## L12 Pd₃Ti in No. 221, sodium-on-titanium substitution, substitution level 1/8
hybrid DFT (HSE06) results
remark: doubtful
density of states within about 0.4 eV of the Fermi energy: 0.168 states/eV per atom

## AgCs₅Br₄ in No. 139, potassium-on-cesium substitution (next to 6 Br), 10% K doping
DFT (PBEsol) results
calculated widest gap in the density of states around E_F: 1.491 eV
calculated electronic gap between occupied and empty levels: 1.491 eV

## enargite-type Cu₃PS₄
TM results
calculated widest gap in the density of states around E_F: 1.230 eV
calculated electronic gap between occupied and empty levels: 1.230 eV

## Ba2AuSi in R3m, neutral Si-on-Au antisite, 28-atom cell
r2SCAN+SOC results
density of states within about 0.4 eV of the Fermi energy: 0.599 states/eV per atom

## VZrI₆ in No. 162, tellurium-on-iodine substitution, substitution level 1/18
r2SCAN+D3(BJ) results
remark: not the ground state
total spin moment per cell: 8 μB
largest atomic spin magnetic moment: 2.641 μB

## Cu₂YMg₂Ge₂ in No. 166, silicon-on-germanium substitution, substitution level 1/14
PET-MAD-S 1.6 (machine-learned potential) results
substitutional energy: 0.06 eV

## AlZn₃Sr₃ in No. 2, neutral zinc monovacancy (next to 2 Zn), simulation box of 28 atoms
HSE12 results
density of states within about 0.4 eV of the Fermi energy: 0.531 states/eV per atom

## (110) AlGa₄Ni₅ surface in No. 123, 8.2 Å thin film
HSEsol results
calculated bandgap energy: 0.00 eV

## AuCu3-type Tl₃Y, neutral yttrium monovacancy, 32-atom cell, Tl-rich growth conditions
DFT (PBEsol) results
formation enthalpy: 0.98 eV

## Zn₄Pt₅Mg in No. 123
r2SCAN+SOC results
density of states within about 0.2 eV of the Fermi energy: 0.207 states/eV per atom

## (100) TiSc₄N₄ surface in No. 87, 7.0 Å thin film
DFT (PBEsol) results
density of states within about 0.2 eV of the Fermi energy: 0.469 states/eV per atom

## NiCoFeB₃ in No. 8, lithium-on-nickel substitution (site 2 of 2), substitution level 1/6
PET-OMat-S (machine-learned potential) results
substitutional energy: 0.61 eV

## Al₃AgNi₂ in No. 123
r2SCAN+rVV10 results
density of states within about 0.2 eV of the Fermi energy: 0.305 states/eV per atom

## (001) NpSi surface in No. 63, 13.6 Å thin film
hybrid DFT (HSE06) results
calculated bandgap energy: 0.00 eV

## V2MoAu in P4/nmm, (101) surface, 9.0 Å film
hybrid DFT (HSE06) results
remark: doubtful: it includes the strain energy of another functional's geometry
surface formation energy: 2.51 J m-2

## TaAu4 in C2/m, Cr substituting for Ta, 1 in 6
DFT (PBEsol) results
density of states within about 0.4 eV of the Fermi energy: 0.581 states/eV per atom
spin polarization P close to the Fermi level: 6.94 %
total spin moment per cell: 4.415 μB
largest atomic spin magnetic moment: 3.755 μB

## Tl₂LaRbI₆ in No. 146, lead-on-thallium substitution (site 1 of 2), substitution level 1/6
DFT (r2SCAN) results
calculated widest gap in the density of states around E_F: 2.522 eV
calculated electronic gap between occupied and empty levels: 0.332 eV

## PdU₂S₄ in No. 43, neutral hydrogen interstitial, simulation box of 28 atoms
DFT (PBEsol) results
total spin moment per cell: 15 μB
largest atomic spin magnetic moment: 1.746 μB

## Al₈MgSr₃ in No. 160
HISS results
remark: doubtful
density of states within about 0.4 eV of the Fermi energy: 0.454 states/eV per atom

## (11-20) AlGa₂Ni₂ surface in No. 164, 8.0 Å thin film
HISS+SOC results
remark: doubtful: it includes the strain energy of another functional's geometry
surface formation energy: 1.70 J m-2

## Cu₇Ni₂ in No. 162
r2SCAN+rVV10 results
cell volume per atom: 11.0 Å^3/atom

## VCr4Al in P4/mmm
DFT (LDA) results
net magnetic moment μ: 0.00 μB per atom

## (001) Mn₂Rb₃Br₇ surface in No. 139, 13.6 Å thin film
hybrid DFT (HSE06) results
remark: not the ground state
net magnetic moment μ: 0.83 μB per atom

## MnCa₂I₆, bromine-on-iodine substitution in a sheet, substitution level 1/24
r2SCAN+rVV10 results
total spin moment per cell: 20 μB
largest atomic spin magnetic moment: 4.665 μB